Within evGW0@r2SCAN, InAu2AsS4 (P1) is found to have a computed electronic band gap of 1.89 eV.
dimanganese nitride (P63/mmc, No. 194) (+3.6% biaxial strain in the (0001) plane) was studied in PBEsol+DMFT, where its computed electronic band gap equals 0.00 eV.
Experimentally, Mg0.5Zn0.5O (alloy) has a band gap of 4.5 eV (film). Within r2SCAN0, ZnMgO2 (P3m1, No. 156) (-2% biaxial strain in the (0001) plane) is found to have a computed electronic band gap of 4.36 eV.
When unstrained WSe2 (layer-type, P63/mmc) is measured, the band gap is 1.2 eV. Within HSEsol, 2H-tungsten diselenide (-0.5% uniaxial strain along [11-20]) is found to have a computed electronic band gap of 1.44 eV.